Computed values

| Crystal | Space group | Case | Functional | Remark | Result |
|---|---|---|---|---|---|
| gaseous ZrH2 | - | name: zirconium dihydride | r2SCAN-D4//ωB97X-D3(BJ) | - | adiabatic electron affinity (EA_a) 0.63 eV |
| WSi2 thermal ALD with alternating WCl6 and SiH3N(CH3)2 pulses, WCl6 first, on Si-terminated tetragonal WSi2(112) | - | doses: 10 Pa for 2 s then 100 Pa for 10 s, with 5 s purges | a mean-field microkinetic model on optB88-vdW//rev-vdW-DF2 (worse than guessing on published processes) | this model missed its lab check; some by-products' volatility is assumed; saturation is unsure, as dense layers rebuild the surface; a dose's limit may be the assumed depth at some temperatures | onset temperature of the ALD window in a scan from 50 to 400 °C 250 °C |
| O-site C with added H close to the a-SiO2/a-InGaZnO4 interface | - | 4.0 Å from interface 1 on the amorphous InGaZnO4 side | HSE06 | one site in one model; its depth differs with its charge; this method missed its lab check | Fermi contact coupling of 115In at the atom carrying the most spin, charge state +4 6643.5 MHz |
| cobalt monoaluminide (CoAl) | #221 | Br bound to the Al vacancy, bromine with 8 Co and 6 Al in its coordination shell | r²SCAN | run without spin, though r2SCAN would give the crystal moments | shortest bromine-cobalt distance 2.47 angstrom; shortest bromine-aluminum distance 2.89 angstrom; off-center displacement of Br from the vacancy at the nearest ideal Al site 0.00 angstrom |
| a-InGaZnO (In:Ga:Zn = 3:2:1) | - | O atom (bonded to 2 In and 2 Zn at 1.91 to 2.28 Å), defect-free, melt-quenched sample 5 | r²SCAN | such values missed their lab check; a learned potential made the glass | electric quadrupole coupling constant C_Q of the O-17 nucleus 2.95 MHz; asymmetry ηQ of the quadrupole coupling tensor 0.73 |
| a single Pb adatom on Rh(111) | - | - | transition-state theory on r2SCAN+rVV10 with PBEsol's prefactor | this method missed its lab check on barriers; the slab's magnetism may be an artefact; only a scale, as the barrier is under 3 kT | rate constant k_hop(100 °C) per path, easiest direction 5.3e+10 s⁻¹; rate constant k_hop(250 °C) per path, easiest direction 1.2e+11 s⁻¹; rate constant k_hop(400 °C) per path, easiest direction 1.9e+11 s⁻¹ |
| interstitial hydrogen close to the interface between Al2O3 and Al0.25Ga0.75N(0001) | - | depth 4.6 Å in amorphous Al2O3 from interface 2 (N-polar (000-1) Al0.25Ga0.75N/a-Al2O3), q = +1: bonded to 1 O, q = -1: bonded to 1 Al | HISS | one site in one model; a metastable level in HSE06; the same calculation in HSE06 missed its lab check | Et − Ev (0/-1), Al0.25Ga0.75N 1.86 eV |
| amorphous Ga-Zn oxide (Ga:Zn = 2:1) | - | O atom (bonded to 2 Ga and 2 Zn; 3.65 Å from the defect) at interstitial H (charge +1; as a hydroxyl; nearest metals Ga at 2.4 Å, Ga at 2.5 Å, Zn at 2.5 Å, Ga at 2.6 Å and Ga at 3.4 Å) | LAK on r2SCAN geometries | such values missed their lab check; a learned potential made the glass; includes a lasting rearrangement of the glass | electric quadrupole coupling constant C_Q of the O-17 nucleus 2.46 MHz |
| amorphous oxide of In and Zn in the atomic ratio 5:1 | - | O atom (bonded to 4 In; 3.97 Å from the defect) at interstitial H (charge -1; as H on metal; nearest metals In at 1.9 Å, In at 2.0 Å, Zn at 2.7 Å, In at 3.2 Å and In at 3.4 Å) | r²SCAN | such values missed their lab check; a learned potential made the glass; usually not the lowest form at this charge; the sign means little, as η is near 1 | electric quadrupole coupling constant C_Q of the O-17 nucleus -1.90 MHz; asymmetry ηQ of the quadrupole coupling tensor 0.96 |
| Re/α-Al2O3(0001) (single adatom, clean surface) | - | - | PBEsol | the same calculation in r2SCAN+rVV10 missed its lab check on barriers | adatom migration barrier for hopping in the most favourable direction 0.245 eV |
| indium monophosphide (InP) | - | substitutional rhenium impurity at the indium site (Re_In), most stable configuration of each charge state | HSE06 | - | (+2/+1) CTL above the VBM 0.20 eV; d(ET − EV)/dp, +2/+1 level -31 meV/GPa; pressure dependence of the (+2/+1) level depth below EC, d(EC − ET)/dP 120 meV/GPa |
| the reaction Al(CH3CH(CH2)CH3)2(EtCp)* → Al(CH3CH(CH2)CH3)(EtCp)* + CH3CH(CH2)CH3* on Al/Ru-terminated RuAl(110) | - | - | RPBE//rev-vdW-DF2 | this method puts whole depositions too far uphill; an adsorbate's ring lies on the surface, and has nearly left its metal | ΔEr (each adsorbed species calculated separately) -0.49 eV |